First-principles data

alpha-quartz SiO2 (P3221), vacancy of Si next to interstitial Li, charge -2, spin 1/2, about C1 symmetry, nucleus: O with 1 Si at 1.60 Å and 1 Li at 1.89 Å, with the most spin by HSE (remark: HSE06, which gave the structure, may spread the hole too far) => principal ¹⁷O hyperfine value (smallest in size) 44.3 MHz, principal ¹⁷O hyperfine value (middle in size) 46.5 MHz, principal ¹⁷O hyperfine value (largest in size) -249 MHz, core-polarization part of the isotropic ¹⁷O hyperfine coupling 82.3 MHz
alpha-aluminium oxide (R-3c, #167), O_i–O_i pair, charge +1, spin 1/2, about C1 symmetry, nucleus: O with 1 O at 1.33 Å and 1 Al at 1.77 Å, part of the defect and with the most spin by HSE => principal ¹⁷O hyperfine value (smallest in size) 55.3 MHz, principal ¹⁷O hyperfine value (middle in size) 56.8 MHz, principal ¹⁷O hyperfine value (largest in size) -250 MHz, core-polarization part of the isotropic ¹⁷O hyperfine coupling 85.2 MHz